First-principles data

| Crystal | Case | Theory | Remark | Isotropic ¹⁷O hyperfine constant A_iso [MHz] | ¹⁷O anisotropic HFCC A_aniso (A∥ = A_iso + 2A_aniso) [MHz] | ¹⁷O CQ [MHz] | Asymmetry parameter η | Voronoi spin population of the atom [electrons] | Integrated s spin density inside the atomic PAW sphere [electrons] |
|---|---|---|---|---|---|---|---|---|---|
| monoclinic hafnium oxide | vanadium replacing hafnium, charge +2, spin 1/2, about C1 symmetry, nucleus: O with 1 V at 1.87 Å and 3 Hf at 2.29 to 2.78 Å, 2.44 Å from the atom with the most spin | HSE06 | a lower, rearranged state exists | -21.1 | -16.5 | 2.20 | 0.69 | 0.100 | 0.003 |